crystal & symmetry & method & result \\
\hline
K3O8PuV2 & P-3m1, trigonal & r²SCAN & nearest neighbours (V–O) 1.65 Å; nearest neighbours (Pu–O) 2.31 Å; nearest neighbours (K–O) 2.54 Å \\
InIrRuZr & F-43m, cubic & r²SCAN & nearest neighbours (Ru–In) 2.80 Å; nearest neighbours (Zr–Ir) 2.80 Å; nearest neighbours (Zr–Ru) 2.80 Å \\
Cl2Cs6FI3 & C2/m, monoclinic & r²SCAN+rVV10 & nearest neighbours (Cs–F) 3.11 Å; nearest neighbours (Cs–Cl) 3.45 Å; nearest neighbours (Cs–I) 3.72 Å \\
CoRh2Zn & Fm-3m, cubic & r²SCAN & nearest neighbours (Co–Rh) 2.58 Å; nearest neighbours (Rh–Zn) 2.58 Å \\
Dy5Tl3 & I4/mcm & r²SCAN & nearest neighbours (Tl–Tl) 3.05 Å; nearest neighbours (Dy–Tl) 3.12 Å \\
CdAlCrS4 & P4122 & r²SCAN & nearest neighbours (Al–S) 2.42 Å; nearest neighbours (Cr–S) 2.43 Å; nearest neighbours (Cd–S) 2.49 Å \\
Hf3TiC2Se2 & P3m1 & r²SCAN & nearest neighbours (Ti–C) 2.23 Å; nearest neighbours (Hf–C) 2.28 Å; nearest neighbours (Ti–Se) 2.67 Å; nearest neighbours (Hf–Se) 2.75 Å \\
CsNaZrS3 & Cmcm & r²SCAN+rVV10 & nearest neighbours (Zr–S) 2.34 Å; nearest neighbours (Na–S) 2.70 Å; nearest neighbours (Cs–S) 3.54 Å \\
Ga6V6Zr & Immm, orthorhombic & r²SCAN & nearest neighbours (V–V) 2.56 Å; nearest neighbours (V–Ga) 2.62 Å; nearest neighbours (Zr–Ga) 2.80 Å \\
BLa3Se6 & Cmc2_1, orthorhombic & r²SCAN+rVV10 & nearest neighbours (B–Se) 2.09 Å; nearest neighbours (La–Se) 2.88 Å \\
Ag2InSn & Amm2 & r²SCAN & nearest neighbours (Ag–In) 2.85 Å; nearest neighbours (Ag–Sn) 2.85 Å \\
Ca2CoAl4Ge2 & I4/mmm & r²SCAN & nearest neighbours (Co–Al) 2.43 Å; nearest neighbours (Al–Ge) 2.72 Å; nearest neighbours (Ca–Ge) 2.98 Å \\